Computed values

beta-MnTe₂O₅ was studied in r2SCAN+U, where its mean phonon frequency ⟨ω⟩ for Mn atoms equals 189 1/cm, its mean phonon frequency ⟨ω⟩ for Te atoms equals 176 1/cm and its mean phonon frequency ⟨ω⟩ for O atoms equals 392 1/cm.
Within r2SCAN+rVV10, Ca6Te5 (space group C2/m) is found to have a mean phonon frequency ⟨ω⟩ for Ca atoms of 152 1/cm and a mean phonon frequency ⟨ω⟩ for Te atoms of 93 1/cm.
Within r2SCAN+rVV10, Sr₂ZnSbP (space group Cmc2₁) is found to have a mean phonon frequency ⟨ω⟩ for Sr atoms of 107 1/cm, a mean phonon frequency ⟨ω⟩ for Zn atoms of 141 1/cm, a mean phonon frequency ⟨ω⟩ for Sb atoms of 107 1/cm and a mean phonon frequency ⟨ω⟩ for P atoms of 226 1/cm.
LaAu2Si2 (space group I4/mmm) was studied in r2SCAN, where its mean phonon frequency ⟨ω⟩ for La atoms equals 109 1/cm, its mean phonon frequency ⟨ω⟩ for Au atoms equals 69 1/cm and its mean phonon frequency ⟨ω⟩ for Si atoms equals 266 1/cm.
Cr₃AlB₄ (space group Pmmm) was studied in r2SCAN, where its mean phonon frequency ⟨ω⟩ for Cr atoms equals 285 1/cm, its mean phonon frequency ⟨ω⟩ for Al atoms equals 317 1/cm and its mean phonon frequency ⟨ω⟩ for B atoms equals 652 1/cm.
K2MnF5·H2O (space group P21/m) was studied in r2SCAN+U, where its mean phonon frequency ⟨ω⟩ for K atoms equals 121 1/cm, its mean phonon frequency ⟨ω⟩ for Mn atoms equals 307 1/cm, its mean phonon frequency ⟨ω⟩ for O atoms equals 345 1/cm, its mean phonon frequency ⟨ω⟩ for H atoms equals 1714 1/cm and its mean phonon frequency ⟨ω⟩ for F atoms equals 264 1/cm.
ZnSnGe₂O₆ (space group C2/c) was studied in r2SCAN, where its mean phonon frequency ⟨ω⟩ for Zn atoms equals 178 1/cm, its mean phonon frequency ⟨ω⟩ for Sn atoms equals 128 1/cm, its mean phonon frequency ⟨ω⟩ for Ge atoms equals 298 1/cm and its mean phonon frequency ⟨ω⟩ for O atoms equals 443 1/cm.
CNAS (Ca₃Al₃NbSi₂O₁₄) was studied in r2SCAN, where its mean phonon frequency ⟨ω⟩ for Ca atoms equals 193 1/cm, its mean phonon frequency ⟨ω⟩ for Al atoms equals 457 1/cm, its mean phonon frequency ⟨ω⟩ for Nb atoms equals 255 1/cm, its mean phonon frequency ⟨ω⟩ for Si atoms equals 593 1/cm and its mean phonon frequency ⟨ω⟩ for O atoms equals 486 1/cm.
Within r2SCAN, Ta₄CoP (space group P4/mcc) is found to have a mean phonon frequency ⟨ω⟩ for Ta atoms of 131 1/cm, a mean phonon frequency ⟨ω⟩ for Co atoms of 248 1/cm and a mean phonon frequency ⟨ω⟩ for P atoms of 317 1/cm.
MgBe₂Te₃ (space group Cc) was studied in r2SCAN+rVV10, where its mean phonon frequency ⟨ω⟩ for Mg atoms equals 244 1/cm, its mean phonon frequency ⟨ω⟩ for Be atoms equals 411 1/cm and its mean phonon frequency ⟨ω⟩ for Te atoms equals 110 1/cm.
Within r2SCAN, Nb₄CrSi₃ (space group I4/mcm) is found to have a mean phonon frequency ⟨ω⟩ for Nb atoms of 190 1/cm, a mean phonon frequency ⟨ω⟩ for Cr atoms of 219 1/cm and a mean phonon frequency ⟨ω⟩ for Si atoms of 331 1/cm.
Cr2TiO4 (space group I41/amd) was studied in r2SCAN+U, where its mean phonon frequency ⟨ω⟩ for Cr atoms equals 229 1/cm, its mean phonon frequency ⟨ω⟩ for Ti atoms equals 361 1/cm and its mean phonon frequency ⟨ω⟩ for O atoms equals 424 1/cm.
Within r2SCAN+U, NiAsO₄ (space group I4₁md) is found to have a mean phonon frequency ⟨ω⟩ for Ni atoms of 312 1/cm, a mean phonon frequency ⟨ω⟩ for As atoms of 277 1/cm and a mean phonon frequency ⟨ω⟩ for O atoms of 492 1/cm.
thortveitite-type Tm₂Si₂O₇ was studied in r2SCAN, where its mean phonon frequency ⟨ω⟩ for Tm atoms equals 142 1/cm, its mean phonon frequency ⟨ω⟩ for Si atoms equals 593 1/cm and its mean phonon frequency ⟨ω⟩ for O atoms equals 497 1/cm.
Within r2SCAN, ZnRuO₄ (space group P2/c) is found to have a mean phonon frequency ⟨ω⟩ for Zn atoms of 165 1/cm, a mean phonon frequency ⟨ω⟩ for Ru atoms of 262 1/cm and a mean phonon frequency ⟨ω⟩ for O atoms of 436 1/cm.
Within r2SCAN+U, Co10Ge3O16 (space group R-3m) is found to have a mean phonon frequency ⟨ω⟩ for Co atoms of 212 1/cm, a mean phonon frequency ⟨ω⟩ for Ge atoms of 292 1/cm and a mean phonon frequency ⟨ω⟩ for O atoms of 448 1/cm.
Ag2In2TeSe3 (space group C2) was studied in r2SCAN+rVV10, where its mean phonon frequency ⟨ω⟩ for Ag atoms equals 74 1/cm, its mean phonon frequency ⟨ω⟩ for In atoms equals 120 1/cm, its mean phonon frequency ⟨ω⟩ for Te atoms equals 111 1/cm and its mean phonon frequency ⟨ω⟩ for Se atoms equals 146 1/cm.
Bi₂ZnCoO₆ (space group R3) was studied in r2SCAN+U, where its mean vibrational frequency equals 303 1/cm, its first-moment Debye temperature equals 581 K, its largest phonon band gap equals 25 1/cm, its ZPE equals 56.3 meV atom⁻¹ and its specific heat capacity at constant volume cV (T = 298 K) equals 0.319 kJ/(kg K).
K₂CrOF₅ (space group Cmcm) was studied in r2SCAN+U, where its mean phonon frequency ⟨ω⟩ for K atoms equals 116 1/cm, its mean phonon frequency ⟨ω⟩ for Cr atoms equals 377 1/cm, its mean phonon frequency ⟨ω⟩ for O atoms equals 410 1/cm and its mean phonon frequency ⟨ω⟩ for F atoms equals 289 1/cm.
Ga₂(SeO₃)₃ (space group P6₃/m) was studied in r2SCAN, where its mean phonon frequency ⟨ω⟩ for Ga atoms equals 226 1/cm, its mean phonon frequency ⟨ω⟩ for Se atoms equals 253 1/cm and its mean phonon frequency ⟨ω⟩ for O atoms equals 462 1/cm.
Within r2SCAN+rVV10, AmOBr (space group P4/nmm) is found to have a mean vibrational frequency of 191 1/cm, a first-moment Debye temperature of 366 K, a largest phonon band gap of 118 1/cm, a ZPE of 35.5 meV atom⁻¹ and a specific heat capacity at constant volume cV (T = 298 K) of 0.200 kJ/(kg K).
Ag2HgSnTe2S2 (space group C2) was studied in r2SCAN+rVV10, where its mean vibrational frequency equals 127 1/cm, its first-moment Debye temperature equals 243 K, its largest phonon band gap equals 56 1/cm, its ZPE equals 23.6 meV atom⁻¹ and its specific heat capacity at constant volume cV (T = 298 K) equals 0.223 kJ/(kg K).
Within r2SCAN, LiErP₄O₁₂ (space group C2/c) is found to have a mean phonon frequency ⟨ω⟩ for Li atoms of 389 1/cm, a mean phonon frequency ⟨ω⟩ for Er atoms of 126 1/cm, a mean phonon frequency ⟨ω⟩ for P atoms of 647 1/cm and a mean phonon frequency ⟨ω⟩ for O atoms of 538 1/cm.
BaLaMnNbO₆ (space group P1) was studied in r2SCAN+U, where its mean phonon frequency ⟨ω⟩ for Ba atoms equals 114 1/cm, its mean phonon frequency ⟨ω⟩ for La atoms equals 114 1/cm, its mean phonon frequency ⟨ω⟩ for Mn atoms equals 196 1/cm, its mean phonon frequency ⟨ω⟩ for Nb atoms equals 252 1/cm and its mean phonon frequency ⟨ω⟩ for O atoms equals 374 1/cm.
Within r2SCAN, Ni₂₀Ga₃B₆ (space group Fm-3m) is found to have a mean phonon frequency ⟨ω⟩ for Ni atoms of 218 1/cm, a mean phonon frequency ⟨ω⟩ for Ga atoms of 160 1/cm and a mean phonon frequency ⟨ω⟩ for B atoms of 516 1/cm.
Within r2SCAN, YScIrO₆ (space group P-31c) is found to have a mean phonon frequency ⟨ω⟩ for Y atoms of 160 1/cm, a mean phonon frequency ⟨ω⟩ for Sc atoms of 265 1/cm, a mean phonon frequency ⟨ω⟩ for Ir atoms of 200 1/cm and a mean phonon frequency ⟨ω⟩ for O atoms of 438 1/cm.
Within r2SCAN+rVV10, La3HfSb5 (space group P63/mcm) is found to have a mean phonon frequency ⟨ω⟩ for La atoms of 101 1/cm, a mean phonon frequency ⟨ω⟩ for Hf atoms of 109 1/cm and a mean phonon frequency ⟨ω⟩ for Sb atoms of 111 1/cm.
Within r2SCAN, BaS₄O₁₃ (space group C2/c) is found to have a mean phonon frequency ⟨ω⟩ for Ba atoms of 90 1/cm, a mean phonon frequency ⟨ω⟩ for S atoms of 651 1/cm and a mean phonon frequency ⟨ω⟩ for O atoms of 508 1/cm.
Within r2SCAN+rVV10, Ba₃OTe₂ (space group Pnma) is found to have a mean phonon frequency ⟨ω⟩ for Ba atoms of 88 1/cm, a mean phonon frequency ⟨ω⟩ for O atoms of 275 1/cm and a mean phonon frequency ⟨ω⟩ for Te atoms of 82 1/cm.
Within r2SCAN, Ba₃In₂(PO₄)₄ (space group P2₁/c) is found to have a mean phonon frequency ⟨ω⟩ for Ba atoms of 95 1/cm, a mean phonon frequency ⟨ω⟩ for In atoms of 174 1/cm, a mean phonon frequency ⟨ω⟩ for P atoms of 640 1/cm and a mean phonon frequency ⟨ω⟩ for O atoms of 493 1/cm.
Sm(HCO₂)₃ (space group R3m) was studied in r2SCAN, where its mean phonon frequency ⟨ω⟩ for Sm atoms equals 136 1/cm, its mean phonon frequency ⟨ω⟩ for H atoms equals 1671 1/cm, its mean phonon frequency ⟨ω⟩ for C atoms equals 916 1/cm and its mean phonon frequency ⟨ω⟩ for O atoms equals 489 1/cm.
Ag₆SiO₄(SO₄) (space group I4₁/amd) was studied in r2SCAN, where its mean vibrational frequency equals 347 1/cm, its first-moment Debye temperature equals 666 K, its largest phonon band gap equals 195 1/cm, its ZPE equals 64.6 meV atom⁻¹ and its specific heat capacity at constant volume cV (T = 298 K) equals 0.366 kJ/(kg K).